crystal; space group; system; functional; H adsorption energy at a metal or metalloid cation site [eV]; adsorption energy of OH at a cation site [eV]; adsorption-energy difference, H less OH, on a metal or metalloid ion [eV]
CaTi2O4; Cmcm; (1 3 0) slab, on: cation; r2SCAN+U; -0.07; -1.36; 1.29